Task: estimate the DFT (PBEsol) result for rhombohedral Sc6YN7 (space group R-3m, no. 166).
Answer: volume 11.6 Å³/atom